interstitial O near the a-Al₂O₃/a-InGa₃Zn₂O₈ interface, 0.9 Å into the amorphous InGa3Zn2O8 from interface 2, bonded to 1 Al + 1 In + 1 O at charge +2, bonded to 1 Ga + 1 In + 1 Zn at charge -2 by HISS (remark: one site in one model; a metastable level in HSE06; the same calculation in HSE06 missed its lab check) → thermodynamic transition level ε(+1/0) relative to the valence band maximum of amorphous InGa₃Zn₂O₈ 1.01 eV